Computed values

At the DD-PBE0 on HSE06 geometries level, a Ba_Hf-H_i pair in monoclinic hafnium(IV) oxide in P21/c, monoclinic (charge 0, spin 1/2, about C1 symmetry, nucleus: Ba with 8 O at 2.39 to 3.22 Å and 1 H at 2.95 Å, part of the defect, 4.43 Å from the atom with the most spin) (remark: this charge is never the stable one; the isotropic part lacks core polarization) shows an isotropic ¹³⁷Ba hyperfine coupling a of 85.9 MHz and an anisotropic ¹³⁷Ba hyperfine parameter b (A∥ = a + 2b) of 27.4 MHz.